Simulation summary

- single Cu adatom on Cu(111) with a 3:1 Cu:Cr mixed surface layer: transition-state theory on RPBE with PBEsol's prefactor (remark: not checked against measurements; the added element's arrangement is assumed) rate constant k_hop(25 °C) per path, easiest direction 2.4e+08 s⁻¹, rate constant k_hop(100 °C) per path, easiest direction 1.5e+09 s⁻¹, rate constant k_hop(250 °C) per path, easiest direction 1.2e+10 s⁻¹, rate constant k_hop(400 °C) per path, easiest direction 3.9e+10 s⁻¹
- single Co adatom on S-covered Ru(0001) (θ_S = 0.25 ML): transition-state theory on RPBE with r²SCAN+rVV10's prefactor (remark: not checked against measurements; the added element's arrangement is assumed) rate constant k_hop(25 °C) per path, easiest direction 1.8e+07 s⁻¹, rate constant k_hop(100 °C) per path, easiest direction 2e+08 s⁻¹, rate constant k_hop(250 °C) per path, easiest direction 3.3e+09 s⁻¹, rate constant k_hop(400 °C) per path, easiest direction 1.5e+10 s⁻¹